Calculated properties

Within r2SCAN+rVV10, a vertical tin diselenide/zirconium disulfide heterostructure of monolayers is found to have an interlayer binding energy per unit area of 13.2 meV Å⁻², an interlayer separation of 3.41 Å and an interface dipole Δ of -0.0802 eV.

Within r2SCAN+rVV10, a vertical antimony telluride/platinum dioxide heterostructure of monolayers is found to have an interlayer binding energy per unit area of 17.4 meV Å⁻² and an interlayer separation of 3.01 Å.